Simulation summary

DFT-PBEsol gives randomly placed Ru atoms on Al sites in ruthenium aluminide (RuAl) (Pm-3m, No. 221) (11.8 defects per 100 lattice sites, i.e. 24% of the Al sublattice) a typical spacing from one aluminum atom to the closest other aluminum atom of 2.91 Å, a typical distance d(Al–Ru) to the closest Ru atom of 2.54 Å and a typical spacing from one ruthenium atom to the closest other ruthenium atom of 2.57 Å.
r²SCAN+rVV10//rev-vdW-DF2 predicts that O$_{3}$* on Ni(111) (remark: the same calculation in rev-vdW-DF2 missed its lab check; a stray imaginary mode, so a lower structure may lie near; some starts fell apart, so it may be short-lived) has a chemisorption or physisorption energy (negative if bound) of -3.64 eV and a formation energy (reference species: H$_{2}$O(g), H$_{2}$(g)) of 5.62 eV.